When Zn3Se2Te (No. 44) is calculated with PBEsol (remark: doubtful), the static k value is 11.0. When Mg2ZnO3 (No. 9) is calculated with PBEsol, the static k value is 7.0. When Li3AgGe2O6 (No. 4) is calculated with PBEsol, the static k value is 9.8. We ran PBEsol on MgZn3Se3Te (No. 38) (-3% biaxial strain in the (001) plane) (remark: doubtful) and found that its static k value is 9.7. In the lab, Ta2O5 (amorphous) shows a static permittivity of 25. When B-Ta2O5 (No. 15) is calculated with PBEsol, the static k value is 32.5. When KTlSeS (Ima2) (+2.25% uniaxial strain along [010], other dimensions held) is calculated with PBEsol (remark: doubtful), the static k value is 12.8. When Ca2GeO4 (No. 40) is calculated with r2SCAN, the static k value is 14.5. When layered antiperovskite Li7O2Br3 (I4/mmm) is calculated with r2SCAN, the static k value is 12.2. When CsRbTeF6 (No. 143) is calculated with PBEsol, the static k value is 9.3. We ran r2SCAN on Sc2YAlN4 (No. 156) (on the lattice of Sc2InAlN4) and found that its static k value is 11.7. We ran PBEsol on PbSiTeO6 (P312) (on the lattice of PbGeTeO6) and found that its static k value is 20.9. When BaZnOSe (No. 156) is calculated with PBEsol, the static k value is 12.9. We ran PBEsol on MgHfO3 (No. 155) and found that its static k value is 17.4. When CdAl4As4S (No. 160) (+1% biaxial strain in the (10-10) plane, other dimensions held) is calculated with PBEsol (remark: doubtful), the static k value is 11.6. We ran PBEsol on SrZn2F6 (No. 12) (-1.2% biaxial strain in the (001) plane) and found that its static k value is 8.2. We ran SG4 on Mg2CdHgSSe3 (No. 38) (remark: doubtful) and found that its static k value is 11.0.